Simulation summary

Au₄Al (P2₁3), (001) surface plane, 3.5 Å film by HSE06 hybrid DFT (remark: doubtful) → average DOS within approximately ±0.2 eV of the Fermi level 0.241 states/eV per atom
V₂MoMn (Fm3̄m) by PBEsol+SOC → average DOS within approximately ±0.2 eV of the Fermi level 0.604 states/eV per atom
RuPtP, (110) thin film, about 8 Å thick, with Au for the outermost Pt by DFT-LDA → average DOS within approximately ±0.2 eV of the Fermi level 0.574 states/eV per atom
Sc₂Pd₂Ge₃ (Cmcm), (110) surface plane, 7.8 Å film by GGA-PBEsol → average DOS within approximately ±0.2 eV of the Fermi level 0.600 states/eV per atom
Ba₂MgAu (R3m) by SCAN+rVV10 → average DOS within approximately ±0.2 eV of the Fermi level 0.856 states/eV per atom, average Fermi velocity 3.653 10⁵ m/s
TaW2Mo4 (I4mm), (110) surface, 11.1 Å film by GGA-PBEsol (remark: doubtful) → average DOS within approximately ±0.2 eV of the Fermi level 0.724 states/eV per atom
W₄Ir₅Zn (P4/mmm), (110) surface plane, 7.8 Å film by HSEsol → average DOS within approximately ±0.2 eV of the Fermi level 0.581 states/eV per atom
ScAuSi (P6̄m2) by DFT-LDA → average DOS within approximately ±0.2 eV of the Fermi level 0.415 states/eV per atom
Mn₂CoZn (P4mm), (110) surface plane, 4.0 Å film by HSE06 hybrid DFT → average DOS within approximately ±0.2 eV of the Fermi level 0.372 states/eV per atom, spin polarization near the Fermi level -27.15 %, maximum local spin moment 3.940 μ_B
MgTi₄N₅ (Immm), (010) surface plane, 4.2 Å film by EV93 → average DOS within approximately ±0.2 eV of the Fermi level 0.338 states/eV per atom
In₄GeS₃ (I4/mmm), (100) surface plane, 8.4 Å film by r2SCAN meta-GGA → average DOS within approximately ±0.2 eV of the Fermi level 0.245 states/eV per atom
Fe₃Ir₈ (C2/m), (100) surface plane, 8.1 Å film by PBEsol+SOC → average DOS within approximately ±0.2 eV of the Fermi level 1.276 states/eV per atom, maximum local spin moment 2.710 μ_B, largest single-atom μ_orb (magnitude) 0.105 μ_B
HfZrMoIr (F4̄3m), (110) surface plane, 4.6 Å film by DFT-LDA → average DOS within approximately ±0.2 eV of the Fermi level 1.008 states/eV per atom
Y₂Pt₆P (R3̄m), (0001) surface plane, 22.7 Å film by N12 → average DOS within approximately ±0.2 eV of the Fermi level 0.310 states/eV per atom
CoNi₂Te₂ (Ibam), (010) surface plane, 15.5 Å film by GGA-PBEsol → average DOS within approximately ±0.2 eV of the Fermi level 0.730 states/eV per atom
AgIn₃ (P6̄m2) by HSE06 hybrid DFT → average DOS within approximately ±0.2 eV of the Fermi level 0.399 states/eV per atom, average Fermi velocity 11.13 10⁵ m/s
Sr₂In₃Bi₂ (C2/m) by DFT-LDA → average DOS within approximately ±0.2 eV of the Fermi level 0.486 states/eV per atom
Sr6PtBi2 (P-62m) by r2SCAN+SOC → average DOS within approximately ±0.2 eV of the Fermi level 0.605 states/eV per atom
La₃Pd₂CuAl₃ (P6̄2m) by GGA-PBEsol → average DOS within approximately ±0.2 eV of the Fermi level 0.568 states/eV per atom, G_VRH 37.09 GPa, Young's modulus (Voigt–Reuss–Hill average) 97.01 GPa, stiffness matrix element C11 112.5 GPa, stiffness matrix element C12 56.32 GPa, stiffness matrix element C13 69.95 GPa
TiRh8 (I4/mmm), (110) surface, 11.4 Å film by GGA-PBEsol → average DOS within approximately ±0.2 eV of the Fermi level 1.426 states/eV per atom
Sc₄Ir₂Si, (0001) thin film, about 15 Å thick (on the ordered crystal's own axes) by MS-B86bl → average DOS within approximately ±0.2 eV of the Fermi level 0.540 states/eV per atom
AlNbC₂ (R3̄m), (112̄0) surface plane, 9.3 Å film by r2SCAN meta-GGA → average DOS within approximately ±0.2 eV of the Fermi level 0.217 states/eV per atom
Mn₂ZrGe₂, (100) thin film, about 8 Å thick (on the ordered crystal's own axes), with Ni for the outermost Mn by GGA-PBEsol → average DOS within approximately ±0.2 eV of the Fermi level 0.947 states/eV per atom, spin polarization near the Fermi level 2.99 %, maximum local spin moment 2.037 μ_B
SrCaAg₂, (110) thin film, about 11 Å thick, with Ba for the outermost Ca by r2SCAN meta-GGA → average DOS within approximately ±0.2 eV of the Fermi level 0.855 states/eV per atom